First-principles data

When As4 Hf2 Ni1 Pd3 Zr1 in Cm is calculated with r2SCAN+rVV10, the electron effective mass is 0.51 m_e.
We ran HSE06 on Fr1 Na1 Te1 in P4/nmm and found that its lattice constant a is 5.365 Å, its lattice constant c is 8.735 Å, its density is 4.935 g/cm³, its mean distance to the nearest neighbour is 3.458 Å and its mean distance from Na to its 4 nearest neighbours is 3.182 Å.
When a Be_Sn center in Au5 Sn1 in R32 (1-in-4 replacement) is calculated with r2SCAN, the density of states within about 0.4 eV of the Fermi level is 0.277 states/eV per atom.
We ran PBEsol on a V_Cd⁰ center in Cd1 F6 Mg1 Rb2 in P4/mmm (40-atom simulation cell) (remark: doubtful: the moment doesn't fit the electron count, so bands are partly filled on this k-mesh) and found that its net spin moment of the cell is 1.334 μB and its largest spin moment on one atom is 0.198 μB.
When a P_i⁰ center in Al1 Ga1 In1 P3 in P1 (24-atom simulation cell) is calculated with PBEsol (remark: doubtful), the net spin moment of the cell is 0.108 μB and the largest spin moment on one atom is 0.018 μB.
We ran HSE06 on Mo substituting for Ti in B2 TiRu in Pm-3m (1 in 16) and found that its density of states within about 0.4 eV of the Fermi level is 0.236 states/eV per atom.
We ran r2SCAN on the (010) surface of NbWPd2Si2 in P21/m (3.7 Å film) and found that its density of states within about 0.2 eV of the Fermi level is 0.600 states/eV per atom.
We ran LDA on Mn1 O4 Ti1(0 0 1) in P2/c (9.7 Å thin film) (remark: not the ground state) and found that its ionization potential is 6.5 eV.
When MgZnGa4O8 in C2/m is calculated with DD-RSH-CAM, the calculated widest gap near the Fermi level is 5.523 eV and the calculated gap between filled and empty levels is 5.523 eV. Experimentally, Zn0.5Mg0.5Ga2O4 (alloy, spinel, Fd-3m) has an optical gap of 4.75 eV (single crystal, optical absorption).
We ran PBEsol on Au1 In1 Pd5 Sb1 in Amm2 and found that its mean distance from Au to its 12 nearest neighbours is 2.847 Å.
When a Hf_Lu center in La2 Lu1 O6 Y1 in P21/c (1-in-4 replacement) is calculated with SevenNet-l3i5 (machine-learned potential), the substitution energy is 0.7 eV.
We ran r2SCAN on a neutral C vacancy (site 1 of 2) in Ge2Si2C in Cm (50-atom cell, from the pure elements) and found that its formation energy is 0.8 eV.
When Heusler HfPd2Sn is calculated with OFR2, the calculated band gap is 0.0 eV.
We ran HSE06 on the (110) surface of ScZr2Fe in Pnma (7.7 Å film) and found that its calculated band gap is 0.0 eV.
When Bi1 Br5 Sr4(1 0 0) in C2/m (9.2 Å thin film) is calculated with r2SCAN, the surface energy is 0.2 J/m2.
When a Sb_Sn center in C15b Laves phase MgCu4Sn (1-in-4 replacement) is calculated with LDA (remark: doubtful: it includes the strain energy of another functional's geometry), the substitution energy is 0.2 eV.
We ran HSE03 on the (10-10) surface of TiNi2 in P63/mmc (4.1 Å film) (remark: doubtful: it includes the strain energy of another functional's geometry) and found that its surface energy is 2.2 J/m2.
When a V_Nb⁰ center in a sheet of Nb2 Pt1 S6 (27 atoms per supercell, pure elements as reference) is calculated with r2SCAN, the formation energy is 6.8 eV.
We ran PET-MAD-S 1.6 (machine-learned potential) on Cd5 S3 Se3 Zn1 in Pm and found that its formation energy is -0.8 eV/atom.
When Fe1 Pd1 Sc2 in P4/mmm is calculated with WC, the density of states within about 0.4 eV of the Fermi level is 0.537 states/eV per atom.
When Au1 Cu1 Pt2 in P63/mmc is calculated with r2SCAN, the density of states within about 0.4 eV of the Fermi level is 0.576 states/eV per atom.
When the (10-10) surface of Ti5Ru in P63/mmc (4.7 Å film) is calculated with PBEsol, the surface energy is 1.8 J/m2.
We ran HSE06 on Ir1 S1 Sb1(0 1 0) in Pca21 (18.1 Å thin film) and found that its mean distance to the nearest neighbour is 2.408 Å, its distance between the film's outermost nuclei is 16.50 Å and its shortest distance between two atoms is 2.238 Å.
When In1 N1 Zr2(0 0 1) in Cmcm (9.2 Å thin film) is calculated with HSE06, the density of states within about 0.2 eV of the Fermi level is 0.378 states/eV per atom.
When In5 Sr1 Y4(1 0 1) in P4/mmm (11.1 Å thin film) is calculated with mBEEF, the work function is 3.4 eV.
When a Nb_Ta center in Al1 Ta3 in Pm-3n (1-in-24 replacement) is calculated with PBEsol, the substitution energy is -0.1 eV.
We ran rSCAN on Ba2 Bi1 Ca2 S1 Sb1 in I4mm and found that its electron effective mass is 0.22 m_e.
When Cu1 O2 Sn1 in P4mm is calculated with LDA (remark: doubtful: it includes the strain energy of another functional's geometry), the energy of mixing from SnO and CuO in the P4/nmm structure is 48.23 meV/atom.
We ran r2SCAN on F1 K1 Se2 Zr1 in P21/m and found that its shortest distance between two atoms is 1.999 Å.
We ran HSE06 on β-LiSn and found that its density of states within about 0.4 eV of the Fermi level is 0.222 states/eV per atom.
When ZnTe in Pmmn is calculated with PET-OMAD-S (machine-learned potential), the formation energy is -0.3 eV/atom. In experiments on ZnTe (F-43m), the formation enthalpy is -117.57 kJ/mol.
When a Zn_Cu center in Cu2 O3 Sr1 in Cmmm (1-in-12 replacement) is calculated with PBEsol, the density of states within about 0.4 eV of the Fermi level is 0.292 states/eV per atom.